DFT results

| formula | space group | method | remark | mixing enthalpy with respect to I$\bar{4}$2d SrGeN$_{2}$ and I$\bar{4}$2d SrSiN$_{2}$ [meV atom⁻¹] |
|---|---|---|---|---|
| Sr$_{2}$SiGeN$_{4}$ | I$\bar{4}$, #82 | hybrid DFT (HSE06) | doubtful: it includes the strain energy of another functional's geometry | 4.587 |